* 180° domain wall on (11-20) in R3c LiNb0.500Ta0.500O3, the Y wall, one random arrangement of 220 sites: HSE06 on r2SCAN+rVV10 geometries (remark: not checked against measurements) domain-wall energy 123 mJ/m², mean domain-wall motion barrier (rigid planar wall, one step) 25 mJ/m²
* the 180° domain wall on (31-40) in wurtzite CdSe, an IDB* with a kink every 3½ cells, whose step moves those kinks: PBEsol (remark: not checked against measurements) domain-wall energy 103.4 mJ/m², domain-wall motion barrier per unit wall area 47.4 mJ/m², change in polarization across the domain wall 98.5 μC/cm2
* 180° polarization domain wall on (11-20) in wurtzite-structure ZnS, the armchair inversion boundary, at +2% biaxial strain across the polar axis: LDA on r2SCAN+rVV10 geometries (remark: not checked against measurements) domain-wall energy 176.4 mJ/m², domain-wall motion barrier per unit wall area 131.1 mJ/m²
* (010) 180° DW in polar Pca21-phase HfO2, with the tetragonal pattern reversed and the polar layers in register, which is locally Pbca, at +2% biaxial strain across the polar axis: r2SCAN (remark: not checked against measurements) domain-wall energy 27.7 mJ/m², rigid-wall hopping barrier for one step, O staying in its cation tetrahedron 663.7 mJ/m², polarization jump across the domain wall, O kept within its cation tetrahedron 87.5 μC/cm2
* the 180° domain wall on (31-40) in wurtzite BN, an IDB* with a kink every 3½ cells, whose step moves those kinks: PBEsol (remark: not checked against measurements) domain-wall energy 910.1 mJ/m², domain-wall motion barrier per unit wall area 457.7 mJ/m², change in polarization across the domain wall 426.7 μC/cm2
* 180° polarization domain wall on (10-10) in wurtzite-structure Ga0.917Y0.083N, the zigzag inversion boundary IDB*, one random arrangement of 216 sites: r2SCAN on r2SCAN+rVV10 geometries (remark: not checked against measurements) domain-wall energy 245 mJ/m², mean domain-wall motion barrier (rigid planar wall, one step) 519 mJ/m²
* the 180° domain wall on (010) in polar orthorhombic (Pca21) Hf0.500Zr0.500O2, with the tetragonal pattern reversed and the polar layers in register, which is locally Pbca, one random arrangement of 168 sites: HSE06 on r2SCAN+rVV10 geometries (remark: not checked against measurements) domain-wall energy -3 mJ/m², mean barrier for the wall to move one step, held flat (with oxygen crossing the cation plane) 268 mJ/m²
* (010) 180° DW in polar Pca21-phase ZrO2, with the tetragonal pattern reversed and the polar layers in register, which is locally Pbca, at -3% biaxial strain across the polar axis: PBEsol (remark: not checked against measurements; a lower form on the path isn't counted) domain-wall energy -69.9 mJ/m², barrier per unit wall area for the whole wall to advance one step, oxygen through the cation plane 142.1 mJ/m²
* the 180° domain wall on (10-10) in wurtzite InN, the zigzag inversion boundary IDB*, at -4% biaxial strain across the polar axis: r2SCAN+rVV10 (remark: not checked against measurements; one structure has almost no gap) domain-wall energy 279.5 mJ/m², domain-wall motion barrier per unit wall area 577.9 mJ/m²
* (100) 180° DW in polar Pca21-phase Hf0.5Zr0.5O2, with the tetragonal pattern reversed and the polar layers in register, cations ordered in planes that alternate along c: LDA on r2SCAN+rVV10 geometries (remark: not checked against measurements) domain-wall energy 242 mJ/m², barrier per unit wall area for the whole wall to advance one step, oxygen through the cation plane 44.9 mJ/m²
* 180° polarization domain wall on (10-10) in wurtzite-structure Ga0.870Sc0.130N, the zigzag inversion boundary IDB*, one random arrangement of 216 sites: HSE06 on r2SCAN+rVV10 geometries (remark: not checked against measurements) domain-wall energy 249 mJ/m², mean domain-wall motion barrier (rigid planar wall, one step) 499 mJ/m²
* the 180° domain wall on (10-10) in wurtzite CuBr, the zigzag inversion boundary IDB*, at +3% biaxial strain across the polar axis: r2SCAN (remark: not checked against measurements) domain-wall energy 21.7 mJ/m², domain-wall motion barrier per unit wall area 49.5 mJ/m², change in polarization across the domain wall 52.9 μC/cm2